Calculated properties

Crystal; Case; Functional; Remark; ⁷³Ge quadrupolar coupling constant [MHz]; Site spin magnetisation (Voronoi-cell integration) [electrons]
hexagonal germania; F_{O}-Al_{Ge} pair, charge +1, spin 1/2, about C1 symmetry, nucleus: Ge with 4 O at 1.73 to 1.75 Å, 4.03 Å from the atom with the most spin; DD-PBE0 on HSE06 geometries; HSE06, which gave the structure, may spread the hole too far; 11.4; -0.001